Calculated properties

Q: What does r2SCAN give for Ta3FeAl2C (Fd-3m)?
A: The states at the Fermi level per eV per atom of its element (Ta 5d) is 0.25, the states at the Fermi level per eV per atom of its element (Fe 3d) is 0.58, the states at the Fermi level per eV per atom of its element (Al 3p) is 0.068 and the states at the Fermi level per eV per atom of its element (C 2p) is 0.067.

Q: What does r2SCAN give for Nb11W5 (No. 221)?
A: The reflectance (450 nm) is 55 %, the reflectance (550 nm) is 56 %, the reflectance (633 nm) is 57 % and the reflectance (650 nm) is 58 %.

Task: estimate the r2SCAN result for Ca3Co(CN)3 (P63/m).
Answer: bulk modulus 76 GPa

Q: What does r2SCAN+rVV10 give for RaMn2As2 (No. 139)?
A: The energy above hull is 0.0 meV/atom, the cohesive energy is 3.90 eV/atom, the density is 6.75 g/cm³ and the formation energy with spin-orbit coupling is -0.954 eV/atom.

Q: What does HSE06 give for BaGeSe2 (No. 15)?
A: The calculated band gap is 2.2 eV.

Task: estimate the r2SCAN+rVV10 shifted to the HSE06 gap result for K3Pm2TbTe6 (No. 12) (remark: 4f levels left out).
Answer: calculated onset above band gap 0.86 eV, onset of direct absorption at 10 per μm 2.84 eV, direct absorption at 589 nm 0.00 per μm and efficiency of an ideal solar cell 0.5 μm thick by direct absorption 5.4 %

Q: What does r2SCAN give for ScFe3Rh4 (No. 123)?
A: The calculated band gap is 0.0 eV.

Task: estimate the r2SCAN+U result for Bi6FeP2O14F2 (No. 15).
Answer: volume 15 Å³ per atom

Task: estimate the r2SCAN+rVV10 result for K3Sc2USe6 (No. 12).
Answer: electrons per atom (filled shells, Se 4p) 4.9 and band centre from the valence band top (filled shells, Se 4p) -3.37 eV

Task: estimate the r2SCAN result for FeRh3Ga2 (No. 123).
Answer: states at the Fermi level per eV per atom of its element (Fe 3d) 0.72, states at the Fermi level per eV per atom of its element (Rh 4d) 0.37, states at the Fermi level per eV per atom of its element (Ga 4s) 0.016 and states at the Fermi level per eV per atom of its element (Ga 4p) 0.11

Q: What does r2SCAN+rVV10 give for Cu2GeTe3 (No. 1)?
A: The formation energy is -0.1 eV per atom.
Measurements on Cu2GeTe3 (phase not stated) find a formation enthalpy of -92 kJ/mol (298 K, EMF).

Task: estimate the r2SCAN result for Y3RhIn3Sn2 (No. 189).
Answer: permittivity at 633 nm (ε1) 11 and permittivity at 633 nm (ε2) 19

Task: estimate the r2SCAN result for Ba2PdInO6 (No. 225).
Answer: bulk modulus 144 GPa

Q: What does r2SCAN give for RuSb (No. 62)?
A: The colour CIELAB (L*) is 74, the colour CIELAB (a*) is -2, the colour CIELAB (b*) is 9 and the colour CIELAB (C*) is 9.

Task: estimate the r2SCAN result for MnAl4 (No. 8).
Answer: largest spin moment within a sphere 2.25 μB

Task: estimate the r2SCAN result for Zn2TiF8 (No. 12).
Answer: bulk over shear modulus 2.74, longitudinal sound speed 5.23 km/s, transverse sound speed 2.59 km/s, mean sound speed 2.91 km/s, Debye temperature 381 K and minimum lattice thermal conductivity 1.1 W/(m K)

Task: estimate the r2SCAN+U result for FeBO3 (No. 194).
Answer: density 3.31 g/cm³
Measurements on FeBO3 (trigonal, R-3c) find a density of 4.28 g/cm³ (298 K, X-ray density).

Q: What does r2SCAN give for RbZn2P3O10 (No. 15)?
A: The electron mass (at 9° from [101]) is 0.53 m_e, the electron mass (along b) is 0.54 m_e and the electron mass (at 9° from [10−1]) is 0.55 m_e.

Task: estimate the r2SCAN result for Sc3RhAg2 (No. 65).
Answer: plasma frequency 4.71 eV, rms Fermi velocity 4.90 ×10⁵ m/s, resistivity times mean free path 11.4 ×10⁻¹⁶ Ω m², lowest plasma frequency 4.44 eV, highest plasma frequency 4.88 eV and resistivity times mean free path along best axis 10.4 ×10⁻¹⁶ Ω m²

Task: estimate the r2SCAN result for NiCu (No. 141).
Answer: shear modulus 73.7 GPa, Young's modulus 196 GPa, Poisson ratio 0.33, density 9.29 g/cm³, hydrostatic bulk modulus 188 GPa and universal anisotropy index 1.7
In experiments on Cu0.5Ni0.5 (alloy, Fm-3m), the Young's modulus is 200 GPa (film, homogeneous annealed foil, (111) texture, in-plane, microtensile test).

Task: estimate the r2SCAN result for NbFeIrZn (No. 216).
Answer: sizes of spin moments (with spin-orbit coupling, Fe) 2.60 μB and sizes of spin moments (with spin-orbit coupling, Ir) 0.19 μB

Q: What does r2SCAN+rVV10 give for C20H14F2O3 (No. 2)?
A: The volume is 10 Å³ per atom.

Q: What does r2SCAN give for Hf3Zr3CoGa2 (No. 189)?
A: The electrons per atom (filled shells, Ga 4s) is 1.2, the band centre from the Fermi level (filled shells, Ga 4s) is -6.38 eV, the electrons per atom (filled shells, Ga 4p) is 2.5 and the band centre from the Fermi level (filled shells, Ga 4p) is -2.04 eV.

Q: What does r2SCAN give for CsPmMo2O8 (P-3m1) (remark: 4f levels left out)?
A: The energy above hull is 42 meV/atom and the density is 3.73 g/cm³.

Q: What does r2SCAN give for BaCaSn2O6 (No. 31)?
A: The mean Bader charge (Ba) is 1.56 e, the mean Bader charge (Ca) is 1.62 e, the mean Bader charge (Sn) is 2.57 e and the mean Bader charge (O) is -1.39 e.

Task: estimate the r2SCAN+SOC result for Ba3Al2P4 (Pnma).
Answer: valence spin splitting 0.00 meV, valence spin splitting coefficient α 0.00 eV Å, conduction spin splitting 0.00 meV and conduction spin splitting coefficient α 0.00 eV Å

Task: estimate the r2SCAN result for Y2ScRh4Ge3 (No. 115).
Answer: absorption of a small sphere in water (400 to 700 nm) 15 μm²/μm³ and absorption of a small sphere in water (700 to 1350 nm) 6.7 μm²/μm³

Q: What does r2SCAN give for YScRuO6 (P-31c)?
A: The mean spins with what they induce (Ru) is 1.98 μB.

Task: estimate the r2SCAN result for K2TlScF6 (No. 148).
Answer: hole mass (in the ab plane) 2.3 m_e and hole mass (along c) 2.6 m_e

Task: estimate the r2SCAN result for CeAcVN4 (No. 63).
Answer: states at Fermi level with spin-orbit coupling 0.07 per eV per atom

Q: What does r2SCAN+rVV10 give for K2Sr2USe6 (No. 12)?
A: The formation energy is -1.7 eV per atom.

Q: What does r2SCAN give for Sc5HfP6 (No. 12)?
A: The field gradient Vzz (Hf) is 0.22 ×10²¹ V/m², the field gradient's asymmetry (Hf) is 0.99, the quadrupole coupling size (Hf) is 17.9 MHz and the highest NQR line (Hf) is 3.44 MHz.